compound & symmetry & functional & remark & result \\
\hline
Li2HgPuCl8 & P2/m & r2SCAN+rVV10 & - & theoretical smallest direct band-gap energy Eg,dir 1.18 eV; theoretical E_gap with SO coupling 1.21 eV \\
Rb2SeO4 & Pnma & r²SCAN & - & mean Rb Bader volume 25.8 Å3; mean Se Bader volume 8.3 Å3; mean O Bader volume 18.2 Å3 \\
hexagonal Hf3PtAu2Zn3 & P-62m & r²SCAN & - & average interband contribution to Im(ε) in the 800–2500 nm range 29 \\
tetragonal HfTi2PdN & P4/mmm & r²SCAN & - & interband part of Im ε(ω) at a photon energy of 0.5 eV 35; interband part of Im ε(ω) at a photon energy of 0.75 eV 29; interband part of Im ε(ω) at a photon energy of 1 eV 26; interband part of Im ε(ω) at a photon energy of 1.25 eV 26; interband part of Im ε(ω) at a photon energy of 1.5 eV 26; interband part of Im ε(ω) at a photon energy of 2 eV 17 \\
hexagonal Ca2Pt6Si3 & P-62m & r²SCAN & - & atomic volume 17.6 Å^3/atom \\
Pd3AuSb & C2/c & r²SCAN & - & N(EF) with SOC 0.47 per eV per atom \\
trigonal RbCaYCl6 & P-31c & r2SCAN+rVV10 shifted to the HSE06 gap & - & static refractive index n(0) 1.62; ε∞ 2.62; optical constant n at 589 nm 1.64; optical birefringence (λ → ∞) 0.011; 589 nm birefringence 0.011; Abbe number 44 \\
tetragonal ordered YIn0.75Al0.25 & P4/mmm & r²SCAN & metallic, and in good metals electrons carry most of the heat & Pugh ratio (K/G) 2.29; longitudinal acoustic velocity 4.12 km s⁻¹; speed of sound (transverse waves) 2.16 km s⁻¹; mean acoustic wave velocity 2.42 km s⁻¹; Debye temperature θD 244 K; lower limit of lattice thermal conductivity 0.54 W m⁻¹ K⁻¹ \\
orthorhombic CsCdHfF7 & Cmcm & r²SCAN & - & n(Cs 5p) per atom summed over filled states 6.0; normalized first moment of the occupied Cs 5p projected density of states about the VBM -4.18 eV; n(Cd 4d) per atom summed over filled states 10; normalized first moment of the occupied Cd 4d projected density of states about the VBM -4.66 eV; n(Hf 5d) per atom summed over filled states 1.4; normalized first moment of the occupied Hf 5d projected density of states about the VBM -2.88 eV \\
tetragonal ordered Ba0.25Ca0.75S & P4/mmm & r2SCAN+rVV10 & - & mean net atomic charge of Ba from Bader analysis 1.41 e; mean net atomic charge of Ca from Bader analysis 1.54 e; mean net atomic charge of S from Bader analysis -1.51 e \\
monoclinic K2Zn2Si8O19 & C2 & HSE & - & theoretical smallest direct band-gap energy Eg,dir 6.36 eV; theoretical E_gap with SO coupling 6.21 eV \\
orthorhombic Ca3Au2Ga9 & Immm & r²SCAN & - & ΔEf -0.50 eV atom⁻¹ \\
monoclinic TlCuPSe3 & P21/c & r²SCAN & - & electron effective mass mn* (density of states) 1.1 m_0; effective density of states for electrons at room temperature 2.9e+19 cm^-3; energy separation to the next conduction band 0.00 eV; effective mass of holes 2.5 m_0; density of states effective mass of holes 5.1 m_0; effective valence band density of states (300 K) 2.9e+20 cm^-3 \\
cubic SrCaAgSn & F-43m & r²SCAN & elastically unstable & C11 33.5 GPa; C12 42.3 GPa; C44 27.3 GPa \\
CsCuNiF5 & Imma & r2SCAN+U & - & effective valence band density of states (300 K) 3.1e+20 cm^-3; separation of the two highest valence bands in the VBM spin channel 0.03 eV; energy distance to the opposite-spin VBM 0.05 eV \\
orthorhombic Sr2In3 & Cmce & r²SCAN & - & EFG tensor eigenvalue Vzz for Sr -1.34 ×10²¹ V/m²; EFG asymmetry (Sr) 0.13; absolute value of the nuclear quadrupole coupling constant of strontium 9.85 MHz; highest NQR transition frequency for Sr 1.64 MHz \\
C14H19IN2 & P-1 & r2SCAN+rVV10 & - & n(C 2p) per atom summed over filled states 2.9; normalized first moment of the occupied C 2p projected density of states about the VBM -5.14 eV; n(H 1s) per atom summed over filled states 0.7; normalized first moment of the occupied H 1s projected density of states about the VBM -5.68 eV; n(N 2p) per atom summed over filled states 3.0; normalized first moment of the occupied N 2p projected density of states about the VBM -6.49 eV \\
cubic LaInB12 & Fm-3m & r²SCAN & - & bulk elastic modulus 153 GPa \\
X2-scandium oxyorthosilicate & - & GW (G₀W₀@r2SCAN) & - & theoretical band-gap energy 7.50 eV \\
rhombohedral CsAg2AlF6 & R-3 & r2SCAN shifted to the HSE06 gap & - & static refractive index n(0) 1.54; ε∞ 2.36; optical constant n at 589 nm 1.55; optical birefringence (λ → ∞) 0.005; 589 nm birefringence 0.005; Abbe number 68 \\
trigonal Sc2AsI2 & P-3m1 & r2SCAN+rVV10 & - & theoretical band-gap energy 0.00 eV \\
monoclinic Ta2PtSe7 & C2/m & r2SCAN+rVV10 & metallic, and in good metals electrons carry most of the heat & Pugh ratio (K/G) 1.67; longitudinal acoustic velocity 2.94 km s⁻¹; speed of sound (transverse waves) 1.69 km s⁻¹; mean acoustic wave velocity 1.88 km s⁻¹; Debye temperature θD 199 K; lower limit of lattice thermal conductivity 0.44 W m⁻¹ K⁻¹ \\
orthorhombic MoPd & Pmma & r²SCAN & - & EFG tensor eigenvalue Vzz for Mo -5.70 ×10²¹ V/m²; EFG asymmetry (Mo) 0.55; absolute value of the nuclear quadrupole coupling constant of molybdenum 3.03 MHz; highest NQR transition frequency for Mo 0.863 MHz; EFG tensor eigenvalue Vzz for Pd 1.08 ×10²¹ V/m²; EFG asymmetry (Pd) 0.19 \\
orthorhombic Ni5GeO4(BO3)2 & Pmc21 & HSE & - & theoretical smallest direct band-gap energy Eg,dir 1.82 eV \\